Computed values

hydroxylated monoclinic HfO<sub>2</sub> (-111) facet with 2.3 terminal OH and 2.3 μ-OH groups per nm², surface Hf atom (bonded to 7 O; 1.5 Å below the adsorbate-free surface's top heavy atom) beside intact adsorbed WCl6, 0.76 nm⁻² coverage by HSE06 ΔSCF on r²SCAN+rVV10 geometries (remark: its lab check passed, but had no case like this; its calibration, in a metal, may not carry over; at best metastable, as a reacted form is lower; a bond of the surface opens; less sure for a transition metal in a compound) → core-level Hf 4f7/2 binding energy (from the vacuum level of the adsorbate-free surface, calibrated to one measured line) 21.02 eV